Compound & Case & Method & Result \\
\hline
product complex of the gas-phase protolysis CoCp(CO)2 + HI → CoI(CO)2 + CpH & multiplicity: singlet & ωB97X-D3(BJ) & Co-C distance (bond that the reaction breaks) 2.01 Å; Co-C Mayer bond order (bond that the reaction breaks) 2.49; H-I distance (bond that the reaction breaks) 2.87 Å; H-I Mayer bond order (bond that the reaction breaks) 0.00; Co-I distance (bond that the reaction forms) 2.56 Å; Co-I Mayer bond order (bond that the reaction forms) 0.83 \\
the gas-phase reaction CoCp(CO)2 + SiH(NH2)3 → CoH(CO)2 + Si(NH2)3(cyclo[CHCHCHCHCH]) & second reactant: a molecular model of a hydride on nitride; surface modeled: silicon nitride & ωB97X-D3(BJ) & Co-C distance (reacting bond in the first reactant) 2.06 Å; Co-C Mayer bond order (reacting bond in the first reactant) 2.08; Hirshfeld charge on the Co in the first reactant 0.00 e; Si-H distance (reacting bond in the second reactant) 1.49 Å; Si-H Mayer bond order (reacting bond in the second reactant) 0.95; Hirshfeld charge on the Si in the second reactant 0.42 e \\